Crystal  Case  Method  Remark  Intensity-weighted ⟨ν̃_harm⟩ [cm⁻¹]  Harmonic band position after H → D exchange [cm⁻¹]
α-cristobalite SiO₂(101) slab bearing 4.9 single silanols (≡Si-OH) per square nanometer of surface  band of the C-C stretch of CH bonded to two C and Hf (mixed with the bend of CH bonded to two C and Hf; the higher in wavenumber of 2 such; 4 modes per cell) at the reacting site after the step O-H* + HfCp2Cl2 → O-Hf(C5H5)2Cl* + HCl, 1.6 nm² cell  r2SCAN+rVV10  such values missed their lab check in r2SCAN+rVV10; the product may have lower forms  1395  1365